{"compound": "hydroxylated α-Al₂O₃(0001) termination with 15.3 μ-OH/nm²", "system": "O atom (in CH3AlClO3; bonded to O and Al; accepting an H bond from O) of the adsorbed product of the step O-AlMeCl* + O3 → O-AlCl(OOOMe)* (earlier: AlMe2Cl monomer binds at O-H and loses Me as CH4), adsorbed at a surface density of 0.73 × 10¹⁴ per cm²", "method": "r²SCAN+rVV10", "remark": "the product may have lower forms", "d_O-O [Å]": 1.42, "O-Al bond distance [Å]": 1.87, "H···A contact length of the accepted hydrogen bond (D = O) [Å]": 1.96, "height above the topmost non-hydrogen atom of the adsorbate-free surface [Å]": 2.2}
{"compound": "fluorinated monoclinic HfO2(001), with 7.6 bridging F per nm²", "system": "O atom (bonded to O) of intact adsorbed O3, coverage 0.95 per nm²", "method": "r²SCAN+rVV10", "remark": "one of several forms of this termination; the surface is metastable, as it has a lower form", "d_O-O [Å]": 1.25, "height above the topmost non-hydrogen atom of the adsorbate-free surface [Å]": 1.1}
{"compound": "bare Co(0001)", "system": "O atom (bonded to 2 O) of intact adsorbed O3, coverage 1.19 per nm²", "method": "r²SCAN+rVV10", "remark": "at best metastable, as a reacted form is lower", "d_O-O [Å]": 1.39, "height above the topmost non-hydrogen atom of the adsorbate-free surface [Å]": 2.8}